Simulation summary

r2SCAN meta-GGA run on RuSeTe (P213, no. 198), neutral Ru-on-Te antisite, 24-atom cell finished: net spin moment of the cell = 2 μB, largest spin moment on one atom = 1.242 μB
r2SCAN meta-GGA run on FeIrO4 (I41md, no. 109), neutral Fe vacancy defect, 24-atom cell, from the pure elements finished: defect formation energy = 5.4 eV
HSE06+D3(BJ) run on TiS3 (P21/m), Al substituting for Ti, 1 in 8 finished: calculated gap between filled and empty levels = 0.000 eV
PET-MAD-S 1.6 (machine-learned potential) run on SrPdRuGe2(1 0 0) (I-4m2, no. 119), 6.3 Å film finished: surface energy = 1.3 J/m2
r2SCAN meta-GGA run on AgIn8 (I4/mmm, no. 139) finished: lattice constant a = 9.919 Å, lattice constant c = 4.556 Å, density = 7.606 g/cm³, mean distance to the nearest neighbour = 3.200 Å, shortest distance between two atoms = 3.169 Å
HSE06 hybrid DFT run on ordered CdS0.2Te0.8(1 0 0) (Imm2, no. 44), 9.0 Å film finished: mean distance to the nearest neighbour = 2.679 Å, distance between the film's outermost nuclei = 7.441 Å, shortest distance between two atoms = 2.483 Å
HSE06+BSE run on ordered MgSn0.25Ge0.75N2 (P1, no. 1) finished: refractive index at 589 nm with excitons = 2.308
DFT (PBEsol) run on SnPb5SeTe5 (Pm, no. 6) finished: calculated band gap = 0.2 eV
r²SCAN+rVV10 run on NbSi (P213), (001) surface, 7.5 Å film finished: work function = 4.0 eV
DFT (PBEsol) run on Ca2LaZn2Ga2(11-20) (R-3m, no. 166), 8.8 Å film finished: work function = 3.5 eV
DFT (PBEsol) run on NbCo4Ag (F-43m), neutral Co-on-Ag antisite, 24-atom cell finished: density of states within about 0.4 eV of the Fermi level = 1.311 states/eV per atom, spin polarisation near the Fermi level = -50.22 %, net spin moment of the cell = 14.47 μB, largest spin moment on one atom = 1.424 μB
r²SCAN+SOC run on HfTa6Mo2 (C2/m), (100) surface, 9.8 Å film finished: density of states within about 0.2 eV of the Fermi level = 1.030 states/eV per atom